{"compound": "LiAg₄F₅", "space_group": "I4/m", "method": "r2SCAN", "calculated smallest valence-to-conduction band gap at the same k-point [eV]": 0.678}
{"compound": "BeZnTe₂", "space_group": "I-42d", "method": "PBE0", "calculated smallest valence-to-conduction band gap at the same k-point [eV]": 3.465}
{"compound": "Mg₂Hg₄S₃Se₃", "space_group": "P2/m", "method": "HSEsol", "calculated electronic band gap [eV]": 0.00}
{"compound": "YVS₄", "space_group": "I4₁/a", "method": "PET-OMAD-S (machine-learned potential)", "volume [A^3/atom]": 20.8}
{"compound": "Al₃BNP₃", "space_group": "Cm", "method": "r2SCAN", "volume [A^3/atom]": 15.6}
{"compound": "LiO₂Cl", "space_group": "Cmcm", "method": "r2SCAN", "D_calc [g cm⁻³]": 2.196, "⟨dNN⟩ [Å]": 1.676, "cell length a [Å]": 5.182, "b [Å]": 7.151, "lattice parameter c [Å]": 6.072, "mean distance d_avg of the 8 nearest atoms from the Li site [Å]": 2.536}
{"compound": "Fe₂Co₂Al", "space_group": "R-3m", "method": "EAM (force field)", "remark": "without LO-TO splitting", "highest optical phonon frequency at Γ [cm^-1]": 347}
{"compound": "In3Al2P2Sb3", "space_group": "R3m", "system": "+3% uniaxial strain along [1-100]", "method": "r2SCAN", "lowest zone-centre optic mode frequency (negative when imaginary) [cm^-1]": 28.00}
{"compound": "V6SnGe", "space_group": "Pm-3", "method": "r2SCAN", "E_f [eV/atom]": -0.23}
{"compound": "Fe₂AuC", "space_group": "C2/m", "method": "HSE12", "density of states within about 0.4 eV of the Fermi energy [states/eV per atom]": 0.335, "spin polarisation of the electronic states near the Fermi level [%]": -34.36, "largest local magnetic moment (spin contribution) [μB]": 3.411}
{"compound": "Sr₂SiF₈", "space_group": "C2/m", "system": "ε_[001] = +2%, uniaxial", "method": "r2SCAN", "remark": "without LO-TO splitting", "highest optical phonon frequency at Γ [cm^-1]": 804}
{"compound": "AlGa₃SbAs₃", "space_group": "Pm", "method": "PET-OMat-S (machine-learned potential)", "Debye temperature ΘD from the average sound velocity [K]": 303.7}